First-principles data

| Crystal | Symmetry | System | Functional | Ionization potential [eV] |
|---|---|---|---|---|
| InTaO4 (100) | Cmmm | 6.8 Å film | HSE06 | 8.45 |
| Ag3PTe4 (100) | Pmn21 | 8.6 Å film | HSE06 | 4.86 |
| Cd2ZnSSe2 | Cmc21 | (110) surface, 18.6 Å film | GAM | 5.37 |
| ReSTe | P-1 | sheet, 1 layer | HSEsol | 5.55 |
| Cs3AgF4 (100) | Immm | 8.1 Å film | r2SCAN | 3.08 |
| LaAgOSe (101) | P4/nmm | 11.2 Å film | LDA | 3.40 |
| InGa4NAs4 (11-20) | R3m | 7.8 Å film | r2SCAN | 5.34 |
| CuGaOS (001) | P21/c | 14.7 Å film | rev-vdW-DF2 | 5.06 |
| KLi2AcBi2 (11-20) | P-3m1 | 7.3 Å film | PBEsol | 3.47 |
| LaFeF6 | Fm-3m | (001) surface, 12.8 Å film | HSE06 | 9.01 |
| HgGe2S2 (11-20) | R-3m | 3.6 Å film | HSE06 | 5.31 |
| YLuS3 (110) | Cmcm | 7.1 Å film | mBEEF | 5.92 |